Computed values

1. tetragonal Zr4PtAg (P4/mmm), neutral antisite Ag on the Zr sublattice (14-fold site), 24-atom supercell, referenced to the pure elements: BEEF-vdW (remark: doubtful: it includes the strain energy of another functional's geometry) formation energy E_f 0.88 eV
2. cubic FeCo7 (Fm-3m), neutral antisite Fe on the Co sublattice (next to 12 Co), 32-atom simulation cell, Fe-rich chemical potentials: DFT-LDA (remark: doubtful: it includes the strain energy of another functional's geometry) formation energy E_f 0.03 eV